Simulation summary

formula & space group & system & functional & remark & result \\
\hline
(1 0 0)-oriented monoclinic KEuPdO$_{3}$ surface & C2/m, no. 12 & film 6.3 angstroms in thickness & HSE06 hybrid DFT & - & electron affinity 2.25 eV \\
tetragonal Ta$_{5}$Mo$_{3}$ & P4/mmm, no. 123 & - & BEEF-vdW & - & density of states within about 0.2 eV of the Fermi level 0.920 states/eV per atom \\
orthorhombic Ca$_{2}$MnO$_{4}$ (dicalcium manganate) & Pbam, no. 55 & (0 1 0) surface, film 9.2 angstroms in thickness & r2SCAN meta-GGA & - & ionization energy 4.52 eV \\
(0 1 0)-oriented monoclinic Cu$_{2}$HgIn$_{2}$S$_{5}$ surface & Cm, no. 8 & film 7.9 angstroms in thickness & r2SCAN+rVV10 & - & ionization energy 5.23 eV \\
ScCl & R-3m & sheet, 3 layers & rVV10 & - & density of states within about 0.2 eV of the Fermi level 1.845 states/eV per atom \\
monoclinic K$_{4}$IrO$_{4}$ & C2/m, no. 12 & nitrogen incorporated on the oxygen sublattice, on 1 of 16 sublattice sites & HSE06 hybrid DFT & - & lattice constant a 9.255 Å; lattice constant b 6.337 Å; lattice constant c 6.222 Å; mean distance from the doped site to its nearest neighbour 1.690 Å; change in volume per atom 0.222 % \\
BaMg6Zn4 & P-6m2 & neutral Ba interstitial, 33-atom cell, from the pure elements & HSE06 hybrid DFT & doubtful: it includes the strain energy of another functional's geometry & formation energy 2.83 eV \\
Ca2AgCu4As3 & P-4m2 & neutral Cu-on-As antisite (4-fold site), 30-atom cell, from the pure elements & PET-MAD-S 1.6 (machine-learned potential) & - & formation energy 1.54 eV \\